## BaMn2O(PO4)2 in C2
PBEsol, quasi-harmonic to first order results
average linear thermal expansion coefficient at 300 K (PBEsol): 6.8 ppm/°C
PBEsol mean coefficient of linear thermal expansion (CLTE) between 300 and 1000 K: 8.0 ppm/°C
PBEsol Grüneisen parameter γ at 300 K: 0.53
PBEsol temperature derivative of pressure at constant volume at 300 K: 1.15 MPa/K